Crystal	Symmetry	Theory	Result
AlZn4Ba2Si3	P-4m2, tetragonal	DFT (r2SCAN)	Fermi-level DOS projected onto Ba 5d orbitals (per eV per Ba atom) 0.27; Fermi-level DOS projected onto Zn 3d orbitals (per eV per Zn atom) 0.012; Fermi-level DOS projected onto Al 3p orbitals (per eV per Al atom) 0.36; Fermi-level DOS projected onto Si 3p orbitals (per eV per Si atom) 0.30
C6H6ClN3	P2_1/c, monoclinic	r2SCAN+rVV10	E_form -0.12 eV/atom
SnLi2TeO6	Pnn2, orthorhombic	r2SCAN with spin–orbit coupling	magnitude of the valence-band spin splitting 0.00 meV; conduction-band spin splitting 0.00 meV
La2Ru2Si2B	C2/m	DFT (r2SCAN)	imaginary part of the interband dielectric function at 0.5 eV 24; imaginary part of the interband dielectric function at 0.75 eV 25; imaginary part of the interband dielectric function at 1 eV 20; imaginary part of the interband dielectric function at 1.25 eV 18; imaginary part of the interband dielectric function at 1.5 eV 17; imaginary part of the interband dielectric function at 2 eV 15
RbSn2As3O12	R-3c, rhombohedral	DFT (r2SCAN)	mean atomic volume 15.4 Å^3/atom
YLi2NaAs2	P-3m1, trigonal	r2SCAN shifted to the HSE06 gap	theoretical absorption edge offset above Eg 1.12 eV; threshold energy for direct absorption of 10 per micrometer 2.05 eV; 589 nm absorption coefficient due to k-conserving transitions 16 per μm; maximum theoretical PV efficiency for a 0.5-micrometer-thick absorber (direct absorption only) 7.4 %
La2NaKBr8	P2/m, monoclinic	r2SCAN+rVV10	theoretical Eg^dir 4.06 eV
ReFr2I6	Fm-3m, cubic	r2SCAN+rVV10	me* 1.40 m₀
Sn7Rh2Ca3	Cmmm, orthorhombic	DFT (r2SCAN)	Fermi-level DOS projected onto Ca 3d orbitals (per eV per Ca atom) 0.30; Fermi-level DOS projected onto Rh 4d orbitals (per eV per Rh atom) 0.53; Fermi-level DOS projected onto Sn 5s orbitals (per eV per Sn atom) 0.086; Fermi-level DOS projected onto Sn 5p orbitals (per eV per Sn atom) 0.41
PtPd3Rb2O6	R-3m, rhombohedral	DFT (r2SCAN)	distance to the convex hull 0.0 meV per atom; cohesive energy per atom 3.98 eV/atom; theoretical density 6.08 g/cm³; energy of formation including the spin-orbit interaction -0.941 eV/atom
GaPtTa6	Pm-3, cubic	DFT (r2SCAN)	Ta 5d PDOS per atom integrated over occupied states 4.0; DOS-weighted average of E − EF over occupied Ta 5d states -2.39 eV; Pt 5d PDOS per atom integrated over occupied states 8.6; DOS-weighted average of E − EF over occupied Pt 5d states -4.72 eV; Ga 4s PDOS per atom integrated over occupied states 1.1; DOS-weighted average of E − EF over occupied Ga 4s states -7.59 eV
Ba2Mg7	R-3m	DFT (r2SCAN)	mean Ba Bader volume 33.5 Å3; mean Mg Bader volume 30.2 Å3